First-principles data

With r2SCAN, we obtain for La4FeSn (space group Immm) a field gradient Vzz (Fe) of 2.44 ×10²¹ V/m², a field gradient's asymmetry (Fe) of 0.71, a field gradient Vzz (Sn) of -5.12 ×10²¹ V/m² and a field gradient's asymmetry (Sn) of 0.55.
With r2SCAN+rVV10, we obtain for C4H4BrCuO4PS (space group P21/c, #14) a mean Bader charge (Br) of -0.09 e.